Relaxed structures from a DFT study of cyclo[CH2CH2CH2CHCH] adsorbed on Al/Ru-terminated RuAl(110)

They can include metastable forms and reference structures, such as a clean host or a free molecule. Learned potentials proposed many of the starting structures, and made any amorphous part.

A slab (Al32C5H8Ru32), relaxed in rev-vdW-DF2 with the first 32 atoms held:
77
Lattice="10.3674 0 0 -3.4558 9.7744 0 0 0 25" pbc="T T F"
Ru 0.864 1.222 6
Al 3.456 1.222 6
Ru 6.048 1.222 6
Al 8.639 1.222 6
Al 0 3.665 6
Ru 2.592 3.665 6
Al 5.184 3.665 6
Ru 7.776 3.665 6
Ru -0.864 6.109 6
Al 1.728 6.109 6
Ru 4.32 6.109 6
Al 6.912 6.109 6
Al -1.728 8.553 6
Ru 0.864 8.553 6
Al 3.456 8.553 6
Ru 6.048 8.553 6
Al 0 0 8.116
Ru 2.592 0 8.116
Al 5.184 0 8.116
Ru 7.776 0 8.116
Ru -0.864 2.444 8.116
Al 1.728 2.444 8.116
Ru 4.32 2.444 8.116
Al 6.912 2.444 8.116
Al -1.728 4.887 8.116
Ru 0.864 4.887 8.116
Al 3.456 4.887 8.116
Ru 6.048 4.887 8.116
Ru -2.592 7.331 8.116
Al 0 7.331 8.116
Ru 2.592 7.331 8.116
Al 5.184 7.331 8.116
Ru 0.865 1.224 10.217
Al 3.461 1.229 10.235
Ru 6.037 1.226 10.203
Al 8.64 1.205 10.21
Al 0.009 3.675 10.2
Ru 2.598 3.656 10.2
Ru 7.786 3.659 10.203
Ru -0.875 6.115 10.211
Al 1.719 6.106 10.209
Ru 4.325 6.115 10.205
Al 6.903 6.08 10.234
Ru 6.059 8.541 10.217
Al -1.723 8.559 10.216
Ru 0.865 8.555 10.214
Al 3.462 8.56 10.205
Al 5.188 3.673 10.251
Ru 2.587 0.003 12.309
Al 5.17 0.05 12.346
Al 6.968 2.415 12.269
Ru -0.823 2.453 12.279
Ru 0.827 4.885 12.301
Al 3.39 4.935 12.254
Al 8.593 4.894 12.325
Al -0.025 7.334 12.347
Ru 7.755 7.338 12.296
Ru 2.565 7.375 12.283
Ru 4.326 9.743 12.302
Al -0.001 0.001 12.354
Al 1.782 2.457 12.356
Ru 4.356 2.5 12.399
Al 5.175 7.283 12.357
Ru 6.013 4.826 12.505
H 4.463 2.971 14.271
C 5.489 3.516 14.257
C 5.426 4.92 14.619
H 7.104 2.023 14.731
H 4.451 5.4 14.756
H 8.236 4.161 14.96
C 6.523 2.849 15.184
H 7.003 6.174 15.521
C 7.408 4.002 15.672
C 6.473 5.224 15.684
H 5.962 2.401 16.026
H 7.861 3.799 16.653
H 5.959 5.299 16.66

A slab (Al32C5H8Ru32), relaxed in rev-vdW-DF2 with the first 32 atoms held:
77
Lattice="10.3674 0 0 -3.4558 9.7744 0 0 0 25" pbc="T T F"
Ru 0.864 1.222 6
Al 3.456 1.222 6
Ru 6.048 1.222 6
Al 8.639 1.222 6
Al 0 3.665 6
Ru 2.592 3.665 6
Al 5.184 3.665 6
Ru 7.776 3.665 6
Ru -0.864 6.109 6
Al 1.728 6.109 6
Ru 4.32 6.109 6
Al 6.912 6.109 6
Al -1.728 8.553 6
Ru 0.864 8.553 6
Al 3.456 8.553 6
Ru 6.048 8.553 6
Al 0 0 8.116
Ru 2.592 0 8.116
Al 5.184 0 8.116
Ru 7.776 0 8.116
Ru -0.864 2.444 8.116
Al 1.728 2.444 8.116
Ru 4.32 2.444 8.116
Al 6.912 2.444 8.116
Al -1.728 4.887 8.116
Ru 0.864 4.887 8.116
Al 3.456 4.887 8.116
Ru 6.048 4.887 8.116
Ru -2.592 7.331 8.116
Al 0 7.331 8.116
Ru 2.592 7.331 8.116
Al 5.184 7.331 8.116
Ru 0.872 1.225 10.195
Al 3.455 1.222 10.213
Ru 6.039 1.227 10.197
Al 8.636 1.222 10.214
Al -0.002 3.667 10.204
Ru 2.591 3.657 10.195
Al 5.196 3.683 10.241
Ru 7.759 3.666 10.225
Ru -0.87 6.124 10.225
Al 1.727 6.112 10.214
Ru 4.327 6.105 10.207
Al -1.74 8.535 10.241
Ru 6.055 8.547 10.207
Ru 0.857 8.559 10.197
Al 3.448 8.558 10.208
Al 6.914 6.107 10.298
Al -1.694 4.863 12.239
Al 5.187 7.33 12.247
Ru 2.59 0.017 12.298
Al 5.167 0.012 12.332
Al 10.357 0.007 12.291
Ru -0.836 2.426 12.298
Al 1.735 2.438 12.337
Ru 4.303 2.44 12.298
Al 6.904 2.413 12.31
Ru 0.89 4.867 12.298
Al 3.445 4.895 12.29
Al 0.027 7.348 12.309
Ru 2.594 7.351 12.302
Ru 4.302 9.766 12.302
Ru 6.071 4.859 12.539
Ru -2.557 7.317 12.539
H 5.106 5.221 14.042
H 7.155 8.109 14.043
C 7.345 4.885 14.337
C -2.157 6.105 14.337
H 7.793 3.951 14.693
H -1.127 5.991 14.691
C 6.001 5.249 14.867
C 7.424 7.253 14.867
H 5.226 7.306 15.181
C 6.104 6.682 15.418
H 5.585 4.513 15.569
H -2.386 7.889 15.569
H 6.181 6.627 16.516

A slab (Al32C5H8Ru32), relaxed in rev-vdW-DF2 with the first 32 atoms held:
77
Lattice="10.3674 0 0 -3.4558 9.7744 0 0 0 25" pbc="T T F"
Ru 0.864 1.222 6
Al 3.456 1.222 6
Ru 6.048 1.222 6
Al 8.639 1.222 6
Al 0 3.665 6
Ru 2.592 3.665 6
Al 5.184 3.665 6
Ru 7.776 3.665 6
Ru -0.864 6.109 6
Al 1.728 6.109 6
Ru 4.32 6.109 6
Al 6.912 6.109 6
Al -1.728 8.553 6
Ru 0.864 8.553 6
Al 3.456 8.553 6
Ru 6.048 8.553 6
Al 0 0 8.116
Ru 2.592 0 8.116
Al 5.184 0 8.116
Ru 7.776 0 8.116
Ru -0.864 2.444 8.116
Al 1.728 2.444 8.116
Ru 4.32 2.444 8.116
Al 6.912 2.444 8.116
Al -1.728 4.887 8.116
Ru 0.864 4.887 8.116
Al 3.456 4.887 8.116
Ru 6.048 4.887 8.116
Ru -2.592 7.331 8.116
Al 0 7.331 8.116
Ru 2.592 7.331 8.116
Al 5.184 7.331 8.116
Ru 0.868 1.217 10.209
Al 3.463 1.23 10.206
Ru 6.057 1.213 10.202
Al 8.647 1.238 10.25
Al -0.013 3.639 10.238
Ru 2.582 3.674 10.205
Al 5.18 3.658 10.206
Ru 7.781 3.671 10.209
Ru -0.85 6.101 10.213
Al 1.734 6.115 10.213
Ru 4.323 6.106 10.214
Al 6.92 6.119 10.213
Al -1.733 8.54 10.209
Al 3.455 8.549 10.226
Ru 0.862 8.553 10.21
Ru 6.035 8.559 10.211
Al 0.018 0.021 12.306
Al 5.2 0.001 12.333
Al 1.723 2.445 12.305
Ru 4.314 2.443 12.301
Al 6.906 2.452 12.276
Ru 0.859 4.901 12.286
Al 3.443 4.879 12.344
Ru 6.029 4.894 12.285
Al 8.623 4.885 12.341
Ru -2.591 7.34 12.31
Al -0.004 7.332 12.344
Ru 2.587 7.317 12.31
Al 5.188 7.334 12.348
Ru -0.843 9.772 12.283
Ru 4.32 9.76 12.328
Ru 9.482 2.454 12.523
H 7.68 0.217 14.427
C 9.549 1.482 14.548
H 0.086 0.888 14.721
H 6.59 2.312 14.741
C -0.785 2.899 14.711
H 0.157 3.415 14.916
C 8.249 0.92 15.112
H 7.888 4.275 15.147
C 7.392 2.148 15.485
C 8.362 3.347 15.508
H 8.471 0.29 15.992
H 6.876 2.011 16.446
H 8.701 3.546 16.542

A slab (Al32C5H8Ru32), relaxed in rev-vdW-DF2 with the first 32 atoms held:
77
Lattice="10.3674 0 0 -3.4558 9.7744 0 0 0 25" pbc="T T F"
Ru 0.864 1.222 6
Al 3.456 1.222 6
Ru 6.048 1.222 6
Al 8.639 1.222 6
Al 0 3.665 6
Ru 2.592 3.665 6
Al 5.184 3.665 6
Ru 7.776 3.665 6
Ru -0.864 6.109 6
Al 1.728 6.109 6
Ru 4.32 6.109 6
Al 6.912 6.109 6
Al -1.728 8.553 6
Ru 0.864 8.553 6
Al 3.456 8.553 6
Ru 6.048 8.553 6
Al 0 0 8.116
Ru 2.592 0 8.116
Al 5.184 0 8.116
Ru 7.776 0 8.116
Ru -0.864 2.444 8.116
Al 1.728 2.444 8.116
Ru 4.32 2.444 8.116
Al 6.912 2.444 8.116
Al -1.728 4.887 8.116
Ru 0.864 4.887 8.116
Al 3.456 4.887 8.116
Ru 6.048 4.887 8.116
Ru -2.592 7.331 8.116
Al 0 7.331 8.116
Ru 2.592 7.331 8.116
Al 5.184 7.331 8.116
Ru 0.853 1.228 10.203
Al 3.451 1.216 10.206
Ru 6.044 1.224 10.214
Al 8.637 1.22 10.227
Al 0.013 3.678 10.25
Ru 2.595 3.672 10.209
Al 5.191 3.677 10.213
Ru 7.786 3.656 10.212
Ru -0.869 6.111 10.209
Al 1.708 6.087 10.237
Ru 4.308 6.12 10.212
Al 6.902 6.1 10.208
Ru 0.876 8.546 10.204
Al -1.722 8.563 10.206
Al 3.46 8.561 10.212
Ru 6.049 8.551 10.21
Al -0.005 0.017 12.334
Al 1.738 2.442 12.277
Ru 4.334 2.429 12.286
Al 6.915 2.448 12.348
Ru 9.491 2.44 12.329
Al -1.712 4.912 12.308
Al 3.461 4.872 12.339
Ru 6.058 4.89 12.31
Al 0.003 7.328 12.304
Ru 2.607 7.331 12.285
Al 5.187 7.327 12.344
Ru 7.767 7.351 12.282
Ru -0.862 9.769 12.301
Al 1.724 9.761 12.344
Ru 4.309 9.765 12.311
Ru 0.884 4.873 12.523
H -0.619 2.443 14.434
C -0.049 4.624 14.549
H 1.719 2.112 14.745
C 1.277 5.128 14.708
H -0.911 5.28 14.722
H 1.452 6.188 14.909
C -0.145 3.213 15.117
H 3.139 3.99 15.148
C 1.299 2.814 15.488
C 2.106 4.129 15.508
H -0.811 3.214 15.999
H 1.343 2.284 16.45
H 2.18 4.517 16.541

A slab (Al32C5H8Ru32), relaxed in rev-vdW-DF2 with the first 32 atoms held:
77
Lattice="10.3674 0 0 -3.4558 9.7744 0 0 0 25" pbc="T T F"
Ru 0.864 1.222 6
Al 3.456 1.222 6
Ru 6.048 1.222 6
Al 8.639 1.222 6
Al 0 3.665 6
Ru 2.592 3.665 6
Al 5.184 3.665 6
Ru 7.776 3.665 6
Ru -0.864 6.109 6
Al 1.728 6.109 6
Ru 4.32 6.109 6
Al 6.912 6.109 6
Al -1.728 8.553 6
Ru 0.864 8.553 6
Al 3.456 8.553 6
Ru 6.048 8.553 6
Al 0 0 8.116
Ru 2.592 0 8.116
Al 5.184 0 8.116
Ru 7.776 0 8.116
Ru -0.864 2.444 8.116
Al 1.728 2.444 8.116
Ru 4.32 2.444 8.116
Al 6.912 2.444 8.116
Al -1.728 4.887 8.116
Ru 0.864 4.887 8.116
Al 3.456 4.887 8.116
Ru 6.048 4.887 8.116
Ru -2.592 7.331 8.116
Al 0 7.331 8.116
Ru 2.592 7.331 8.116
Al 5.184 7.331 8.116
Ru 0.84 1.243 10.212
Al 3.419 1.169 10.236
Ru 6.017 1.241 10.212
Al 8.617 1.196 10.209
Ru 2.619 3.643 10.214
Al 0.016 3.698 10.211
Al 5.204 3.695 10.204
Ru 7.793 3.652 10.21
Ru -0.893 6.132 10.211
Al 1.71 6.078 10.209
Ru 4.301 6.121 10.21
Al 6.893 6.084 10.218
Ru 0.892 8.536 10.213
Ru 6.077 8.534 10.21
Al 3.481 8.579 10.21
Al -1.696 8.599 10.251
Al 0.012 0.012 12.306
Ru 7.776 0.002 12.326
Al 1.718 2.432 12.326
Al 6.905 2.436 12.344
Ru 4.327 2.457 12.255
Ru 9.48 2.46 12.27
Al -1.728 4.898 12.341
Ru 0.864 4.889 12.327
Al 3.449 4.881 12.345
Ru 6.037 4.873 12.331
Al 0.007 7.348 12.31
Ru 2.615 7.317 12.269
Al 5.194 7.335 12.34
Ru 7.767 7.32 12.293
Al 1.719 9.766 12.322
Ru -0.866 9.773 12.535
H -2.508 7.524 14.351
C 2.039 0.421 14.694
C -0.273 9.347 14.69
H 2.143 1.49 14.897
H 0.721 9.756 14.887
H -0.146 7.127 14.971
H 6.792 9.665 14.972
C -2.162 7.988 15.325
C -0.632 8.031 15.376
C -2.569 9.464 15.379
H 7.748 7.367 16.107
H 0.866 0.02 16.436
H -0.308 8.113 16.433
